HSE (33% exact exchange) defect energies in mass action run on ZnTe grown at 650 °C (anion share 0.93) with Cu at a doping level of 10^16.9 cm⁻³ finished: log₁₀ of the valence-band hole concentration in cm⁻³ = 16.89, solute supersaturation Δμ = -1.02 eV
VASP (PBEsol with hybrid band edges) run on WSe2 grown at 650 °C (anion share 0.3) with Nb at a doping level of 10^17.6 cm⁻³ finished: log₁₀ of the valence-band hole concentration in cm⁻³ = 17.12, solute supersaturation Δμ = -1.05 eV
VASP (PBEsol with hybrid band edges) run on 4H-SiC grown at T = 1200 °C with anion share 0.8 and doped with Al to 10^19.6 cm^-3 finished: log₁₀ of the valence-band hole concentration in cm⁻³ = 16.48, acceptor ionisation energy = 0.354 eV, log₁₀ solid solubility (cm⁻³) = 18.44, solute supersaturation Δμ = 0.558 eV
VASP (PBEsol with hybrid band edges) run on GaAs grown at 900 °C (anion share 0) with Be at a doping level of 10^17.85 cm⁻³ finished: log₁₀ of the valence-band hole concentration in cm⁻³ = 17.80, acceptor ionisation energy = 0.0202 eV, log₁₀(compensating charge density/cm⁻³) = 13.86, solute supersaturation Δμ = -0.769 eV
VASP (PBEsol) run on 400 °C-annealed InAs with a GaAs content of 47% and zinc doping of 10^16.1 cm⁻³ (growth conditions: 750 °C, anion share 0.75, 10^−1 bar hydrogen) finished: log₁₀ of the valence-band hole concentration in cm⁻³ = 18.05, acceptor ionisation energy = 0.0181 eV, log₁₀ solid solubility (cm⁻³) = 20.66, solute supersaturation Δμ = -1.40 eV
VASP (PBEsol) run on Si co-doped with Ga (10^19.4 cm⁻³) and C (10^19 cm⁻³) and grown at 1000 °C finished: log₁₀ of the valence-band hole concentration in cm⁻³ = 19.40
VASP (PBEsol) run on tantalum-doped WS2 with a dopant concentration of 10^20.7 cm⁻³, annealed at 425 °C after growth at 600 °C, an anion share of 0.7 and a hydrogen partial pressure of 10^−3.5 bar (remark: hydrogen from H2 or its compound with the anion, whichever gives it the lower chemical potential) finished: log₁₀ of the valence-band hole concentration in cm⁻³ = 20.70, solute supersaturation Δμ = 0.0163 eV
VASP (PBEsol with hybrid band edges) run on SnS grown at 300 °C (anion share 0.9) with Na at a doping level of 10^18.6 cm⁻³ finished: log₁₀ of the valence-band hole concentration in cm⁻³ = 18.61, acceptor ionisation energy = 0.00140 eV, solute supersaturation Δμ = -0.257 eV
HSE06 defect energies in mass action run on InSe grown at 300 °C (anion share 1) with Cd at a doping level of 10^15.2 cm⁻³ finished: log₁₀ of the valence-band hole concentration in cm⁻³ = 15.17, solute supersaturation Δμ = 0.207 eV
Our DFT code (r2SCAN) run on silicon containing 10^17.3 Be atoms/cm³ and 10^16 P atoms/cm³, heat-treated at 600 °C following growth in a 10^−4 bar hydrogen ambient at 1100 °C finished: log₁₀ of the valence-band hole concentration in cm⁻³ = 17.22, log₁₀ solid solubility (cm⁻³) = 16.89, solute supersaturation Δμ = 0.100 eV
HSE06 defect energies in mass action run on GaSe, doped with 10^18.2 cm⁻³ Cd, grown at 900 °C with anion share 1 finished: log₁₀ of the valence-band hole concentration in cm⁻³ = 16.50
HSE (33% exact exchange) defect energies in mass action run on 400 °C-annealed GaAs with an AlAs content of 30% and zinc doping of 10^19.65 cm⁻³ (growth conditions: 900 °C, anion share 0.6, 10^−1 bar hydrogen) finished: log₁₀ of the valence-band hole concentration in cm⁻³ = 19.65, log₁₀(compensating charge density/cm⁻³) = 16.96, log₁₀ solid solubility (cm⁻³) = 19.94, solute supersaturation Δμ = -0.134 eV